Simulation summary

Measurements on bulk SnO (P4/nmm) find a smallest direct gap of 2.5 eV. A (0 1 0)-oriented surface of SnO (stannous oxide) (P212121) (d_slab = 8.2 Å) was studied in EV93, where its calculated minimum direct band gap equals 1.797 eV. Within PET-OMat-S (machine-learned potential), AlGa3InP5 (Cm) is found to have a V/N of 21.9 Å³/atom. Substitutional Ag on the Ni site (6-fold site) in InNi5Ca (C2/m) (1 of 30 replaced) was studied in MACE-MPA-0 (machine-learned potential), where its substitutional energy equals 0.41 eV. Within optB86b-vdW, CdBeSi2P4 (Ama2) is found to have a calculated VBM–CBM gap of 0.00 eV. Within DFT-PBEsol, L12 Rh3Ti is found to have an electronic density of states near the Fermi level (within about 0.4 eV) of 0.874 states/eV per atom. Sc2Ir6B (Fm-3m) was studied in optB88-vdW (remark: doubtful: it includes the strain energy of another functional's geometry), where its ΔHf equals -0.77 eV atom⁻¹. Within DFT-r2SCAN, Cd4TeSe2S (Cm) is found to have a directionally averaged hole effective mass (harmonic mean) of 0.285 m_0 and an energy of mixing ΔE_mix (reference states: Cd2SeS and Cd2TeSe, both in space group Pmc21) of 14.50 meV per atom. Ga5InAs3Sb3 (Cm) was studied in DFT (LDA) (remark: doubtful: the k-points may have missed a band edge, or a crossing of bands), where its calculated gap between the highest occupied and lowest unoccupied levels equals 0.096 eV. GaRhRuTa (I-4m2) was studied in r2SCAN+SOC, where its calculated VBM–CBM gap equals 0.00 eV. Within DFT-r2SCAN, the Al2Co3Mg(1 1 0) surface (P4/mmm) (d_slab = 8.1 Å) (remark: doubtful: it includes the strain energy of another functional's geometry) is found to have a surface formation energy of 2.06 J/m2. Ag4La3Mg (P4/mmm) was studied in rMS-RPBEl, where its electronic density of states near the Fermi level (within about 0.4 eV) equals 0.860 states/eV per atom. Within DFT-HSE06, AlIrTaLi (F-43m) is found to have a calculated VBM–CBM gap of 1.06 eV. Within MS-PBEl, ULaAs2 (P4/mmm) is found to have a net magnetic moment μ of 0.64 μB per atom. Within DFT-PBEsol, Cd3Zn2STe4 (P1) is found to have an electron band mass of 0.07 m_0. Substitutional Ru on the Sc site in wolframite-type scandium niobate (1 of 4 replaced) was studied in DFT-HSE06, where its lattice parameter a equals 4.766 angstrom, its b equals 5.670 angstrom, its c-axis lattice parameter equals 5.080 angstrom, its ⟨dNN⟩ (dopant site, 6-fold coordination) equals 2.053 angstrom and its change in average atomic volume equals -1.001 %. A neutral In-site vacancy (next to 1 Ag, 12 Cu and 3 In) in In3Cu8Ag (Cm) (36-site supercell, all Δμ = 0 relative to the elemental phases) was studied in DFT (LDA) (remark: doubtful: it includes the strain energy of another functional's geometry), where its formation enthalpy equals 1.36 eV. A (1 1 0)-oriented surface of AgBO2 (silver metaborate) (I-42d) (d_slab = 4.9 Å) was studied in revTPSS, where its calculated minimum direct band gap equals 1.673 eV. Bi substituting for Mo (site 2 of 2) in TiMo2S6 (Cm) (1 in 6) was studied in r2SCAN+D3(BJ), where its lattice parameter a equals 12.18 angstrom, its b equals 3.297 angstrom, its c-axis lattice parameter equals 9.736 angstrom, its ⟨dNN⟩ (dopant site, 6-fold coordination) equals 2.676 angstrom and its change in average atomic volume equals 5.146 %. Within DFT-r2SCAN, a neutral In-site vacancy in In2STe2 (Fdd2) (30-site supercell, all Δμ = 0 relative to the elemental phases) is found to have a formation enthalpy of 2.34 eV. Within DFT-r2SCAN, Cu substituting for Mg in Mg2Sc3Hf (P4/mmm) (1 in 8) is found to have an electronic density of states near the Fermi level (within about 0.4 eV) of 0.982 states/eV per atom. Substitutional H on the Si site in 2H-silicon carbide (P63mc) (1 of 24 replaced) was studied in DFT-r2SCAN, where its lattice parameter a equals 3.078 angstrom, its c-axis lattice parameter equals 5.060 angstrom, its ⟨dNN⟩ (dopant site, 4-fold coordination) equals 2.096 angstrom and its change in average atomic volume equals 0.653 %. Within DFT-r2SCAN, the PtNaCsAs2(1 0 0) surface (Cmcm) (d_slab = 13.6 Å) is found to have a surface formation energy of 0.36 J/m2. the In6Pd2Rh(0001) surface (P-3m1) (d_slab = 10.8 Å) was studied in DFT-HSE06 (remark: doubtful: it includes the strain energy of another functional's geometry), where its surface formation energy equals 0.79 J/m2. A neutral La vacancy (site 3 of 3) in La5InAl4 (P4/mmm) (40-atom cell) was studied in DFT-r2SCAN, where its electronic density of states near the Fermi level (within about 0.4 eV) equals 0.602 states/eV per atom.